Crystal, Space group, Functional, Remark, Maximum zone-center phonon frequency (no LO-TO splitting) [cm-1]
TiMoN2, P-6m2, GGA-PBE, without LO-TO splitting, 581
Al5P3As2, R3m, GGA-PBEsol, without LO-TO splitting, 452